Simulation summary

cubic AuPtTiZn (space group F-43m) was studied in r2SCAN, where its enthalpy of formation equals -0.58 eV/atom. Within r2SCAN, monoclinic Hg2O5Pu (space group C2/c) is found to have an enthalpy of formation of -1.47 eV/atom. triclinic Y[B(OH)4](SO4)·2H2O (space group P-1) was studied in r²SCAN+rVV10, where its enthalpy of formation equals -1.75 eV/atom. Ba2LaSe3 (space group P-3m1) was studied in r²SCAN+rVV10, where its enthalpy of formation equals -2.33 eV/atom.